low-density amorphous InGaZnO4 (4.75 g/cm³), O atom (bonded to 2 In and 2 Zn; 3.31 Å from the defect) at interstitial H (charge +1; as a hydroxyl; nearest metals Zn at 2.4 Å, In at 2.5 Å, Zn at 2.8 Å, Zn at 2.9 Å and Ga at 3.2 Å) / r2SCAN (remark: not checked against measurements; a learned potential made the glass; includes a lasting rearrangement of the glass; without the cell's charged background, about 0.2 eV higher per unit of positive charge; with the core hole its sign may differ) / initial-state O 1s binding-energy shift (relative to its element's mean in the defect-free film): -0.14 eV / initial-state O 1s binding-energy shift (relative to the same atom without the defect): 0.01 eV